Crystal, System, Method, Remark, Calculated mean energy of the lowest Ti d level in the gap (above the valence band edge) [eV], Calculated bottom of the lowest Ti d level in the gap (above the valence band edge) [eV], Calculated top of the lowest Ti d level in the gap (above the valence band edge) [eV], Filling of the lowest Ti d level in the gap [%], Share on Ti of the lowest Ti d level in the gap [%]
4H-SiC (P63mc) doped with 7.6×10²⁰ cm⁻³ Ti (1.56% of the C sublattice), "charge-neutral periodic doping, quasicubic site bonded to 4 silicon atoms, cell fixed to the undoped r2SCAN lattice, dopant site symmetry m, no spin-orbit interaction", TASK on r2SCAN geometries, not checked against measurements, 1.14, 1.00, 1.29, 100, 45